Q: What does r²SCAN+rVV10 give for the etch step *NiCl + *Cl → NiCl2(g) (the Ni is an adatom, and takes Cl from the terrace) on NiAl(110) with 6.5 chlorine atoms per square nanometre on the terrace (0.92 nm^2 surface supercell)?
A: The Ni-Cl separation at the saddle point (bond formed in the reaction) is 2.70 Å, the Al-Cl distance at the transition state, a bond that the reaction breaks, shorter of two is 2.29 Å, the Al–Cl distance at the saddle point, longer of two bonds broken by the reaction is 2.93 Å, the interatomic Ni-Cl distance in the activated complex (bond cleaved by the reaction) is 3.06 Å and the lower bound on the imaginary frequency of the first-order saddle point is 84 cm⁻¹.